Computed values

Nb in place of one Si atom 3.0 Å below the Co/Si-terminated CoSi(100) surface was studied in RPBE on rescaled rev-vdW-DF2 geometries (remark: the same calculation in rev-vdW-DF2 missed its lab check on pure metals; the clean slab may be magnetic), where its substitution energy (Nb taken from solid Nb, Si returned to solid Si) equals 1.28 eV.

a vacuum-separated Hf0.5Zr0.5O2 (010) slab containing 2 cation planes and constructed from the non-centrosymmetric orthorhombic structure (space group Pca2_1) (polar axis c, Hf and Zr in alternate planes, in-plane lattice relaxed, with areas as cut, bare) was studied in PBEsol on r2SCAN+rVV10 geometries (remark: not checked against measurements), where its energy of the crystal that it was cut from relative to the bulk monoclinic (P21/c) phase equals 55.2 meV per cation.

a shorted capacitor of tetragonal (P4mm) KNbO3 (001) between LaO-ended LaNiO3(001) electrodes (17 cation planes thick, ending in NbO2, cubic perovskite LaNiO3 strained to fit the film, abrupt single-domain model) was studied in RPBE on r2SCAN+rVV10 geometries (remark: not checked against measurements; sensitive to the k-mesh; carriers spilled into the film in r2SCAN+rVV10, so barriers and fields reflect a pinned band edge, not the interface; rough, as the potential in the film isn't linear), where its out-of-plane electric field in the film (negative if it opposes the polarization) equals -0.1 MV/cm.

Within DD-RSH-CAM, a Si(Se) center in 2H-WSe2 is found to have an emission width at 300 K (electron capture at charge 0) of 0.29 eV.

Within PBEsol on HSE06 geometries, Tc incorporated on the Ga sublattice in InGaZnO4 [P2/m] (Ga and Zn ordered in rows, charge +2, spin 1, about Cs symmetry, nucleus: Tc with 5 O at 1.78 to 2.10 Å, part of the defect and with the most spin) (remark: transition-metal guests' couplings missed their lab check; the orbital term is left out, and may be large) is found to have an isotropic ⁹⁹Tc hyperfine coupling a of -214 MHz and an axial ⁹⁹Tc hyperfine coupling b (A∥ = a + 2b) of 60.2 MHz.

Interstitial Na at the I3 (T2) stacking fault on (0001) in Si [P63/mmc] (charge +1, relative to its lowest site in the bulk) was studied in HSE06 on r2SCAN geometries (VASP) (remark: not checked against measurements), where its site energy (0.0 Å from the fault's middle, beside 6 Si) equals 0.008 eV.

Within PBEsol ΔSCF on r2SCAN geometries, an N atom (bonded to 5 Ta at 2.18 to 2.29 Å; in the electrode's outer plane) in a stack of amorphous Al2O3 between TaN(001) electrodes (remark: atoms' shifts narrowly missed their lab check; one small model of the interface; the stack has a lower, rebuilt form) is found to have a core-level N 1s binding energy (from the Fermi level, calibrated to one measured line) of 397.86 eV, a core-level N 1s binding-energy shift (relative to the mean line inside the electrode) of -0.41 eV, an initial-state part of the N 1s shift (relative to the mean line inside the electrode) of -0.33 eV and a final-state (screening) part of the N 1s shift (relative to the mean line inside the electrode) of -0.08 eV.

the reaction CO* → C* + O* on Si-terminated hexagonal MoSi2(10-11) was studied in harmonic transition-state theory on rev-vdW-DF2 (remark: this method missed its lab check on barriers), where its log10 of the forward rate constant in s⁻¹ (200 °C) equals 0.6, its log10 of the forward rate constant in s⁻¹ (300 °C) equals 2.5, its log10 of the forward rate constant in s⁻¹ (400 °C) equals 3.9, its log10 of the backward rate constant in s⁻¹ (300 °C, per site at unit coverages) equals -3.5 and its log10 of the reaction probability per collision from the gas (300 °C) equals -1.7.